hydrogenated amorphous silicon carbonitride (a-SiCN:H, 39 at.% H, Si36N22C28H54 cell), reaction Si-H + H2S → Si-SH + H2 of one molecule with one Si-H bond, at one 1.49 Å bond picked as typical, with the attacked Si bonded to H at 1.49, N at 1.73, N at 1.78 and C at 1.95 Å, and the leaving H to 1 Si; r2SCAN on r2SCAN+rVV10 geometries (remark: the same calculation in r2SCAN+rVV10 missed its lab check on reaction energies; the glass is a bond-switching model); final-state energy relative to the free reactant molecule and pristine glass (by-product in the gas phase, negative if exoergic) 0.15 eV
Mo native oxide, modeled as a-MoO3 with 4.1 OH/nm², reaction AcOH → OAc* + H* (by O-H scission; AcOH = acetic acid), 1.46 nm² cell; HSE06-D3(BJ)//r2SCAN+rVV10 (remark: not checked against measurements; one patch of a glass that a learned potential made); E(adsorbed products) − E(separated reactants) -0.42 eV